DFT results

crystal; space group; case; theory; remark; result
ZnGaInO4; P2/m, No. 10; vacancy-Sn pair (VO–SnGa), cations ordered, O site, first shell of 2 Ga + 2 Zn with mean distance 1.99 Å, m_tot = 0 μB at q = +3 and 1 μB at q = +2, metastable (not lowest-energy) state at q = +3; r2SCAN; "one charge is never the lowest (negative U); the pair isn't bound at some charges; one charge would lose its carrier to a band; the carrier changes its orbital on the way; such barriers missed their lab check, and real ones can be far lower"; "Marcus capture barrier (electron capture at charge +3) 0.13 eV; classical capture barrier from the configuration-coordinate curves (hole capture at charge +2) 0.33 eV; Marcus capture barrier (hole capture at charge +2) 0.31 eV"
silanol-terminated SiO2 (α-cristobalite, (101) face) with 4.9 single ≡Si–OH sites per nm²; -; adsorbed product of the step O-HfCl3* + iPrOH → O-HfCl2(OiPr)* + HCl (earlier: HfCl4 binds at O-H and loses Cl as HCl), areal coverage of 0.61 per square nanometer; r2SCAN on r2SCAN+rVV10 geometries; the product may have lower forms; shift of the vacuum level by the adsorbate (relative to the adsorbate-free surface) -0.04 eV
Ti in place of one Si atom in the top plane of the Mo/Si-terminated tetragonal MoSi2(110) surface; -; -; rev-vdW-DF2; this method missed its lab check on pure metals; "substitution energy (Ti taken from solid Ti, Si returned to solid Si) -0.41 eV; segregation energy (from the like site 4.5 Å deep, negative if this site is favored) -1.21 eV"
amorphous TiO2 with 4.1 OH per nm²; -; "TiCl4 adsorbed on a full inhibitor layer of bis(dimethylamino)dimethylsilane (bound by SiMe2(NMe2)2 + H* → SiC4H12N* + C2H7N; 2.0 per nm²), 1.46 nm² cell"; transition-state theory on HSE06-D3(BJ)//r2SCAN+rVV10; "not checked against measurements; one patch of a glass that a learned potential made; with estimated vibrations"; "Arrhenius activation energy of molecular desorption (250 °C) 0.65 eV; log10 of the rate constant of molecular desorption in s⁻¹ (150 °C) 8.4; log10 of the rate constant of molecular desorption in s⁻¹ (250 °C) 9.9; log10 of the rate constant of molecular desorption in s⁻¹ (350 °C) 10.9"
dissociative (e,2e) reaction of gas-phase FCN leading to neutral CF and the N⁺ ion; -; parent molecule: cyanogen fluoride; B2GP-PLYP-D3(BJ)//ωB97X-D3(BJ); this method's mean absolute error is over its lab check's limit; thermochemical threshold energy at 0 K 21.72 eV
the first transition state in the aqueous cleavage of the Si-N bond of Si(OH)3-NH2 (a cluster model of silicon nitride) by HF with H3PO4; -; "3 further explicit waters, etchant at 1 mol/L, its parts already together, associative path; at this point: Si-F forms and H transfer"; ωB97M-V/SMD//B3LYP-D4; -; "Si-N Wiberg bond order (bond to the leaving group) 0.51; intrinsic atomic orbital charge on the central Si 1.91 e; intrinsic atomic orbital charge on the leaving N -0.78 e; Si-F Wiberg bond order (forming bond) 0.16"
OH adsorbed on bare Co(0001); -; coverage 1.19 per nm², intact; vdW-DF2; the same calculation in r2SCAN+rVV10 missed its lab check; adsorption energy (negative if bound) -3.22 eV
cubic BN; -; W replacing B (WB), charge state +1, 2 unpaired electrons, free-carrier scattering neglected, defect concentration 1 × 10²⁰ cm⁻³, T = 300 K, RTA; r2SCAN + T-matrix and Boltzmann transport; "this method missed its lab check on dopants that give free carriers; the defect's scattering is probably a little low; leaves out scattering by the defect's spin or reorientation"; "phonon frequency (below which 50% of the heat is carried) 13 THz; phonon mean free path (below which 50% of the heat is carried) 82 nm"
TiSi2; Fddd; Sn on Ti's site; optB86b-vdW on r2SCAN geometries; not checked against measurements; solution energy (against bulk Sn and bulk Ti) 4.59 eV
gaseous ZnCl; -; name: zinc monochloride; ωB97X-D3(BJ); -; Zn-Cl distance 2.156 Å
dissociation of adsorbed CH3CH2CHCH2 into adsorbed CH3CHCHCH2 and H on Rh(211); -; -; RPBE//rev-vdW-DF2; -; "activation barrier from the adsorbed reactant 0.16 eV; energy of the transition state relative to the gas-phase reactant -0.53 eV"
polar Pca2₁ phase of ZrO2 with 6.25 cat.% B and compensating vacancies on 1.56% of O sites; -; zero stress, single Zr30B2O63 SQS, single domain, axis 1 ∥ long axis, axis 3 ∥ P (fluorite reference); r2SCAN; not checked against measurements; "elastic constant C44 70 GPa; elastic constant C55 71 GPa; elastic constant C66 103 GPa"
gaseous Ni(CO)3(thf); -; name: tricarbonyl(tetrahydrofuran)nickel; ωB97M-V//ωB97X-D3(BJ); -; "C 2p share of the extra electron's orbital in the fragmented anion 64 %; O 2p share of the extra electron's orbital in the fragmented anion 24 %; share of the extra electron's orbital in the fragmented anion that lies outside the free atoms' occupied shells 12 %; root-mean-square radius of the extra electron's orbital in the fragmented anion 2.3 Å"
Cl-for-O substitution in amorphous In-Ga oxide with 2 In to every 1 Ga; -; charge -1, as a chloride ion, with two electrons trapped near it, with Cl bonded to Ga at 2.19 Å, Ga at 2.59 Å; r2SCAN; "a learned potential made the glass; in a larger cell the conduction band may take its electrons"; "highest harmonic wavenumber of the defect's atoms, with the host held 342 cm-1; Bader charge of that Cl -0.65 e"
single Cu adatom on Cu(100) under 1.5% biaxial compressive strain; -; -; transition-state theory on r2SCAN+rVV10; not checked against measurements; "rate per path of hopping in the easiest direction (25 °C) 610 s⁻¹; rate per path of hopping in the easiest direction (100 °C) 56000 s⁻¹; rate per path of hopping in the easiest direction (250 °C) 9.7e+06 s⁻¹; rate per path of hopping in the easiest direction (400 °C) 1.7e+08 s⁻¹"
surface reaction CH2C(CH2)N(ads) → CH2CN(ads) + CH2(ads) on NiSi(111); -; -; non-spin-polarized r2SCAN+rVV10//rev-vdW-DF2; "the same calculation in rev-vdW-DF2 missed its lab check; these minima needn't be the lowest"; "forward barrier from the local minimum just before the transition state 1.091 eV; reverse barrier from the local minimum just after the transition state 0.226 eV"
amorphous In-Ga-Zn-O (In:Ga:Zn = 1:3:6); -; "Zn atom (neighbours O at 1.94, 2.00, 2.01 and 2.11 Å; nearest metal Zn at 2.87 Å), sample 4, generated by quenching, no defect introduced"; r2SCAN; "not checked against measurements; a learned potential made the glass"; initial-state Zn 1s binding-energy shift (relative to its element's mean in the defect-free film) 0.47 eV
isolated neutral C–Xe atom pair; -; lowest electronic state found, relative to the separated-atom limit; scalar-relativistic LDA; not checked against measurements; "interaction energy (1.6 Å apart) 3.610 eV; interaction energy (1.8 Å apart) 0.753 eV; interaction energy (2 Å apart) -0.346 eV; interaction energy (2.2 Å apart) -0.701 eV; interaction energy (2.4 Å apart) -0.736 eV"
*Al(Me-amd)Cl → *Al(Me-amd) + *Cl on IrAl(110) (Al/Ir termination); -; Me-amd: N,N'-dimethylacetamidinate; harmonic transition-state theory on rev-vdW-DF2; this method missed its lab check on barriers; "log10 of the forward rate constant in s⁻¹ (200 °C) 9.5; log10 of the forward rate constant in s⁻¹ (300 °C) 10.5; log10 of the forward rate constant in s⁻¹ (400 °C) 11.3; log10 of the backward rate constant in s⁻¹ (300 °C, per site at unit coverages) 9.7"
Cu(CH3CH(CH2)NC(CH3)NCH(CH3)CH3) adsorbed on Al-terminated θ-CuAl2(001); -; -; optB88-vdW//rev-vdW-DF2; the same calculation in rev-vdW-DF2 missed its lab check; formation energy (against Cu(s), CH4(g), NH3(g) and H2(g)) 5.29 eV
amorphous In-Ga-Zn-O (In:Ga:Zn = 4:2:3); -; "O atom (bonded to 2 In, 1 Ga and 1 Zn; 2.64 Å from the defect) at an O vacancy (charge +2; the missing O was bonded to 2 In, 1 Ga and 1 Zn; nearest metals Zn at 2.0 Å, In at 2.2 Å, Ga at 2.3 Å, In at 2.6 Å and Zn at 3.1 Å)"; LAK on r2SCAN geometries; "such values missed their lab check; a learned potential made the glass; the sign means little, as η is near 1"; quadrupole coupling C_Q of ¹⁷O -1.62 MHz
gaseous InBr3(thf); -; name: tribromo(tetrahydrofuran)indium; ωB97M-V//ωB97X-D3(BJ); not checked against measurements; "vertical ionization energy 10.11 eV; adiabatic ionization energy 9.26 eV; vertical electron affinity 0.28 eV; adiabatic electron affinity 1.58 eV; anion vertical detachment energy 2.60 eV"
C-type Y2O3; -; B replacing O (BO); r2SCAN; -; "unpaired electrons (charge +5) 0.0; unpaired electrons (charge +4) 1; unpaired electrons (charge +3) 0.0; unpaired electrons (charge +2) 1; unpaired electrons (charge 0) 1; unpaired electrons (charge -1) 0.0"
TaN; P-6m2, No. 187; structure type WC, compressive load ∥ [0001], other σij = 0; r2SCAN; -; "distance between the Ta-N neighbours that the load stretches most (at 10% compressive strain) 2.163 Å; distance between the Ta-N neighbours that the load stretches most (at 12% compressive strain) 2.153 Å; distance between the Ta-N neighbours that the load stretches most (at 14% compressive strain) 2.144 Å; distance between the Ta-N neighbours that the load stretches most (at 16% compressive strain) 2.136 Å; distance between the Ta-N neighbours that the load stretches most (at 18% compressive strain) 2.130 Å; distance between the Ta-N neighbours that the load stretches most (at 20% compressive strain) 2.125 Å"
glassy Ga2O3; -; "O atom (bonded to 3 Ga; 2.68 Å from the defect) at an O vacancy holding one H (charge -1; as H on metal; the missing O was bonded to 3 Ga; nearest metals Ga at 1.7 Å, Ga at 1.9 Å, Ga at 2.2 Å, Ga at 2.7 Å and Ga at 3.2 Å)"; HSE06 on r2SCAN geometries; "such values missed their lab check; a learned potential made the glass; metals trap two of the electrons, and in HSE06 such forms are almost never as stable as charge +1"; quadrupole coupling C_Q of ¹⁷O 5.96 MHz
Al-doped SiGe (F-43m, 6.25% of Ge sites substituted, 1.5×10²¹ cm⁻³); -; ordered alloy, neutral dopants in a periodic supercell, undoped r2SCAN lattice parameters, without SOC; TASK on r2SCAN geometries; not checked against measurements; "Fermi level below the valence band edge (undoped host with as many holes in rigid bands) 0.501 eV; density of states at the Fermi level (undoped host with as many holes in rigid bands) 5e+21 per eV per cm³"
amorphous In-Ga-Zn-O (In:Ga:Zn = 3:2:1); -; "In atom (neighbours O at 2.08, 2.16, 2.20, 2.25, 2.26 and 2.30 Å; nearest metal In at 3.09 Å; 4.39 Å from the defect) at an O vacancy holding two H (charge +1; as H2; the missing O was bonded to 2 In, 1 Ga and 1 Zn; nearest metals Ga at 2.0 Å, Zn at 2.6 Å, In at 2.8 Å, In at 3.1 Å and In at 3.6 Å)"; r2SCAN; "not checked against measurements; a learned potential made the glass; it may ionize in a larger cell; this method's Ga and In couplings were 30 to 70% too small in two measured radicals; the isotropic part lacks core polarization; this form is never the stable one in HSE06"; "isotropic ¹¹⁵In hyperfine coupling 60.8 MHz; principal ¹¹⁵In hyperfine value (smallest in size) 59.4 MHz; principal ¹¹⁵In hyperfine value (middle in size) 59.9 MHz; principal ¹¹⁵In hyperfine value (largest in size) 63.2 MHz"
non-polar Pbcn phase of HfO2; -; σij = 0 for all components; r2SCAN+rVV10; not checked against measurements; energy relative to the polar Pca21 phase 65.9 meV per formula unit
Al on Ti's site in a stack of orthorhombic Hf0.5Zr0.5O2 between TiN(111) electrodes; -; in the electrode's outer plane at interface 1, at a site bonded to 3 N + 1 O + 1 Zr, 6.3×10¹³ per cm²; r2SCAN; "one site in one model; includes another atom's leaving its site; unstable Bader basins"; Bader charge of the Al atom 0.29 e
P63mc 4H-SiC with 6.25% Te occupancy of the Si sublattice (3.0×10²¹ cm⁻³); -; r2SCAN cell dimensions of the dopant-free crystal, periodic neutral dopants, k site 4-fold coordinated by C, local point group m, spin-orbit effects excluded; HSE06 on r2SCAN geometries; not checked against measurements; calculated band gap of the undoped host 3.137 eV
(0001) face of ruthenium with 25% of its hcp hollows filled by oxygen in a 2×2 superstructure; -; "surface O atom (bonded to Ru, and to B of the adsorbate; 0.9 Å above the adsorbate-free surface's top heavy atom) beside reacted BCl3 (split into BCl2 (on O and Ru) and Cl (on Ru)), areal coverage of 0.99 per square nanometer"; RPBE ΔSCF on r2SCAN+rVV10 geometries; "its lab check passed, but had no case like this; other products may be lower"; core-level O 1s binding energy (from the Fermi level, calibrated to one measured line) 530.46 eV
adsorbed CHNH2 on β-phase Mo2N(001) with a mixed Mo–N termination; -; -; r2SCAN+rVV10//rev-vdW-DF2; the same calculation in rev-vdW-DF2 missed its lab check; formation energy (against CH4(g), NH3(g) and H2(g)) 0.59 eV